Calculated properties

TbScO3 with the perovskite structure, unstressed Pnma phase / r2SCAN+rVV10 (remark: not checked against measurements) / mean bond length of Tb 2.338 Å / shortest bond of Tb 2.228 Å / effective coordination number of Tb 5.9 / largest displacement of Tb from its ideal site 0.37 Å / mean bond length of Sc 2.093 Å / shortest bond of Sc 2.075 Å